{"formula": "CsMoO2F3", "sg": "Imma", "xc": "r²SCAN+rVV10", "magnetic moment [μB/atom]": 0.0}
{"formula": "Cs3AlTe3", "sg": "P2_1/c", "xc": "r²SCAN", "magnetic moment [μB/atom]": 0.0}